Calculated properties

Crystal, Space group, Case, Method, Remark, Result
Ag11AuSn4, Pm, two solute atoms near each other, DFT-r2SCAN, doubtful, density of states within about 0.4 eV of the Fermi energy 0.275 states/eV per atom
Ba3Ga5, P6_3/mmc, "lanthanum replacing barium (18-fold site), site fraction 1/12", DFT-HSE06, -, density of states within about 0.4 eV of the Fermi energy 0.339 states/eV per atom
ordered Ta0.375Nb0.625P, P1, "silicon replacing phosphorus (site 1 of 5), site fraction 1/16", DFT-PBEsol, -, ΔE_sub 1.6 eV
HfZr2S2Te4, Cm, -, HSE06+D3(BJ), -, density of states within about 0.4 eV of the Fermi energy 0.144 states/eV per atom
Nb2VAu(110) surface, P4/mmm, 11.4 Å slab, DFT-HSE06, doubtful, density of states within about 0.2 eV of the Fermi energy 0.627 states/eV per atom
K2HgSeTe, P21/m, -, r2SCAN-L, doubtful: it includes the strain energy of another functional's geometry, enthalpy of formation -0.9 eV atom⁻¹
Pu4AsP3, Pm-3m, -, DFT-HSE06, -, density of states within about 0.4 eV of the Fermi energy 0.390 states/eV per atom; spin polarisation near the Fermi level 83.38 %; largest single-site spin moment (m_max) 4.762 μ_B
BaAcO2I, I4mm, -, DFT-r2SCAN, -, length of lattice vector a 4.359 Å; c lattice constant 14.41 Å; volumetric mass density 6.346 g cm⁻³; mean nearest-neighbor separation 2.743 Å; mean bond length at the Ac site for 4-fold coordination 2.414 Å